Relaxed structures from a DFT study of Mo substituting for Si at the (101) twin boundary in MnP-type NiSi

They can include metastable forms and reference structures, such as a clean host or a free molecule. Learned potentials proposed many of the starting structures, and made any amorphous part.

A slab (MoNi112Si111), relaxed in r2SCAN with the first 40 atoms held:
224
Lattice="6.6893 7.5588 0 -6.6893 7.5588 0 0 0 38.27" pbc="T T F"
Ni -0.835 4.032 16.086
Ni -0.835 11.591 16.086
Ni 2.51 3.987 16.232
Si -2.513 5.596 16.167
Si 0.843 5.596 16.166
Si 4.176 5.596 16.167
Ni 2.51 11.546 16.232
Si 0.843 13.155 16.166
Ni -5.717 7.916 16.297
Ni -2.641 7.917 16.297
Ni 0.972 7.916 16.297
Ni 4.048 7.916 16.297
Ni -2.233 2.606 17.647
Ni 0.563 2.605 17.648
Ni -2.233 10.165 17.647
Ni 0.563 10.163 17.648
Si -0.835 8.24 17.679
Si 5.854 8.24 17.679
Si -4.179 8.942 17.774
Si 2.51 8.942 17.774
Si -4.178 5.164 18.203
Si 2.511 5.164 18.203
Si -0.835 4.461 18.295
Ni -2.232 6.383 18.331
Ni 0.562 6.382 18.329
Ni 4.457 6.383 18.331
Si -0.835 12.02 18.295
Ni 0.562 13.941 18.329
Ni -2.638 4.144 19.686
Ni 0.971 4.143 19.681
Ni -2.638 11.704 19.686
Ni 0.971 11.702 19.681
Si 0.845 1.825 19.814
Ni -4.18 7.777 19.752
Ni 2.509 7.777 19.752
Si -2.514 9.383 19.81
Si 0.845 9.383 19.814
Si 4.175 9.383 19.81
Ni -0.833 7.823 19.89
Ni 5.856 7.823 19.89
Si -0.929 5.951 6.401
Ni 1.143 7.142 6.374
Ni 2.489 3.487 6.478
Ni -0.833 3.65 6.465
Si -4.474 5.549 6.495
Si 2.856 5.688 6.522
Ni -2.96 7.212 6.454
Ni 2.465 10.896 6.477
Si -0.774 13.009 6.502
Ni -6.007 7.209 6.551
Ni 4.511 7.223 6.58
Ni -0.808 10.754 6.575
Si -0.763 1.409 6.985
Si -4.403 8.855 7.003
Si 2.661 8.696 7.056
Mo -0.846 8.386 7.344
Si -2.494 3.158 7.85
Si 0.808 3.205 7.89
Si -2.545 10.63 7.878
Si 0.866 10.572 7.937
Si 0.886 6.298 8.447
Si -2.602 6.296 8.477
Si 4.282 6.223 8.573
Si 0.782 13.777 8.56
Ni 2.538 4.726 8.726
Ni -0.856 4.811 8.68
Ni 2.483 12.227 8.734
Ni 0.798 0.972 8.787
Ni -2.778 8.525 8.82
Ni 4.269 8.522 8.767
Ni -0.818 12.15 8.783
Ni 1.041 8.491 8.89
Ni -0.855 6.965 10.043
Ni -2.464 3.216 10.157
Ni 0.796 3.241 10.18
Ni -4.265 6.893 10.163
Ni 2.593 6.892 10.154
Ni 5.875 6.888 10.18
Si -0.858 9.202 10.217
Ni -2.566 10.74 10.182
Ni 0.885 10.729 10.216
Si -0.825 1.6 10.349
Si -4.284 9.182 10.374
Si 2.621 9.169 10.356
Si -0.844 4.775 10.925
Si 2.51 4.718 10.985
Si -0.833 12.21 11.011
Si 2.517 12.265 10.987
Si 0.84 6.671 11.646
Si 4.215 6.601 11.736
Si -2.521 6.66 11.66
Si 0.816 14.152 11.749
Si 0.818 2.195 12.308
Si -2.516 9.717 12.271
Si 0.846 9.702 12.282
Si 4.202 9.748 12.298
Ni -0.841 8.151 12.442
Ni -2.484 4.452 12.529
Ni 0.812 4.462 12.523
Ni -4.208 8.147 12.46
Ni 2.544 8.14 12.455
Ni 5.857 8.15 12.512
Ni -2.519 11.969 12.571
Ni 0.852 11.961 12.575
Ni -0.837 10.334 13.84
Ni -0.838 2.797 13.86
Ni 2.503 2.828 13.855
Ni 0.832 6.648 13.946
Ni 2.518 10.381 13.855
Ni -5.857 6.638 13.998
Ni -2.507 6.648 13.955
Ni 4.188 6.639 13.994
Si -0.836 5.092 14.118
Si -0.836 12.627 14.115
Si -4.169 5.071 14.169
Si 2.498 5.077 14.166
Si -4.18 8.183 14.681
Si 2.51 8.178 14.677
Si -0.836 8.14 14.773
Si 5.854 8.148 14.813
Si 0.837 2.524 15.409
Si -2.504 10.08 15.402
Si 0.833 10.078 15.4
Si 4.18 10.081 15.41
Si -2.505 6.311 20.572
Si 0.834 6.308 20.57
Si 4.185 6.311 20.572
Si 0.833 13.866 20.569
Si -0.833 4.372 21.178
Si -0.833 11.931 21.178
Si 2.508 4.409 21.302
Si 2.508 11.967 21.302
Si -4.18 8.863 21.809
Si 2.51 8.863 21.809
Si -0.835 1.306 21.867
Si -0.835 8.865 21.867
Ni -2.504 2.87 22.01
Ni 0.832 2.871 22.005
Ni -2.504 10.429 22.009
Ni 0.832 10.43 22.004
Ni -4.183 6.613 22.123
Ni -0.834 6.577 22.128
Ni 2.507 6.613 22.123
Ni -0.834 14.136 22.129
Ni -5.846 8.219 23.444
Ni -2.513 8.217 23.438
Ni 0.844 8.219 23.443
Ni 4.177 8.217 23.439
Ni -0.828 4.378 23.49
Ni 2.505 4.378 23.531
Ni -0.828 11.936 23.49
Ni 2.505 11.937 23.531
Si -2.505 5.951 23.669
Si 0.837 5.967 23.691
Si 4.184 5.951 23.669
Si 0.837 13.525 23.692
Si -2.506 2.861 24.275
Si 0.835 2.862 24.274
Si -2.506 10.42 24.275
Si 0.835 10.421 24.274
Si -0.828 0.94 25.005
Si -4.185 8.504 25.011
Si -0.828 8.498 25.005
Si 2.504 8.504 25.01
Si -4.188 5.415 25.646
Si -0.829 5.406 25.632
Si 2.501 5.414 25.646
Si -0.829 12.965 25.632
Ni -0.837 3.152 25.838
Ni 2.509 3.155 25.844
Ni -5.855 6.989 25.838
Ni -2.507 6.995 25.758
Ni 0.834 6.989 25.838
Ni 4.182 6.995 25.758
Ni -0.836 10.71 25.838
Ni 2.509 10.714 25.843
Ni -2.505 4.742 27.178
Ni 4.184 4.742 27.178
Ni 0.836 4.795 27.214
Ni 0.837 12.354 27.214
Ni -4.193 8.474 27.277
Ni -0.82 8.474 27.276
Ni 2.496 8.473 27.277
Ni 5.869 8.473 27.275
Si 0.837 2.509 27.406
Si -2.508 10.058 27.443
Si 0.837 10.068 27.406
Si 4.182 10.057 27.443
Si -2.506 6.925 27.981
Si 4.183 6.925 27.981
Si -5.852 6.981 28.199
Si 0.837 6.982 28.199
Si -4.162 5.04 28.789
Si -0.852 5.039 28.791
Si 2.528 5.039 28.789
Si -0.852 12.598 28.791
Si -0.848 1.984 29.34
Si -4.171 9.541 29.348
Si -0.847 9.543 29.341
Si 2.519 9.541 29.347
Ni 0.837 3.505 29.449
Ni 0.838 11.064 29.449
Ni -2.509 3.544 29.617
Ni -2.509 11.103 29.617
Ni -3.929 7.233 29.693
Ni -1.085 7.234 29.694
Ni 2.76 7.233 29.693
Ni 5.604 7.234 29.693
Ni -0.412 5.072 30.996
Ni 2.09 5.074 30.993
Si -2.506 5.748 30.986
Si 4.184 5.748 30.986
Ni -0.412 12.631 30.996
Ni 2.09 12.633 30.994
Si -5.852 7.021 31.051
Si 0.838 7.021 31.051
Si -2.503 8.931 31.166
Si 4.186 8.93 31.165
Ni -0.338 1.408 31.415
Ni -4.667 8.958 31.427
Ni -0.338 8.966 31.416
Ni 2.022 8.959 31.426
Si 0.847 3.303 31.797
Si 0.845 10.862 31.797
